{"formula": "SrTiSn3", "sg": "P6_3/mmc", "case": "(11-20) slab, 10.4 Å thick layer", "xc": "vdW-DF-cx", "calculated band gap E_g [eV]": 0.00}
{"formula": "Ta5Rh4Pt", "sg": "P4/mmm", "xc": "PBEsol", "bulk modulus B [GPa]": 262}